Within HSE06, the (11-20) surface plane of YHfPt4Ga2 (space group P-6m2, #187) (8.6 Å film) is found to have a vacuum work function of 4.3 eV.

The (100) surface of PdAg3 (space group Pmmn) (7.0 Å film) was studied in r2SCAN (remark: doubtful), where its vacuum work function equals 4.5 eV.

The (10-10) surface of delafossite CuGaO2 (space group R-3m) (6.9 Å film) was studied in PBEsol, where its vacuum work function equals 5.7 eV.

Within HISS+SOC, the (11-20) surface of HgAsP (space group R3m) (3.5 Å film) is found to have a vacuum work function of 4.4 eV.

Within LDA, the (110) surface plane of VMo2 (space group Cmcm, #63) (12.0 Å film) is found to have a vacuum work function of 4.0 eV.

A (10-10)-oriented slab of Mo2Zn (about 12 Å thick ({211} on the underlying cubic axes)) was studied in WC, where its vacuum work function equals 4.0 eV.

The (001) surface plane of RuAl12 (space group Im-3, #204) (7.5 Å film) was studied in r2SCAN, where its vacuum work function equals 3.9 eV.

Within TASK, the (100) surface plane of PtAuCuIn (space group I-4m2, #119) (9.9 Å film) is found to have a vacuum work function of 4.1 eV.

Within r2SCAN, the (11-20) surface plane of PtAu3 (space group R-3m, #166) (8.5 Å film) is found to have a vacuum work function of 5.0 eV.

The (11-20) surface plane of PdAl4Si (space group R-3m, #166) (4.2 Å film) was studied in PBEsol, where its vacuum work function equals 4.5 eV.

The (100) surface plane of NbCoAl (space group Pnma, #62) (12.1 Å film) was studied in N12, where its vacuum work function equals 4.0 eV.

The (100) surface plane of Nb5Co (space group Cmmm, #65) (9.1 Å film) was studied in MGGAC, where its vacuum work function equals 4.5 eV.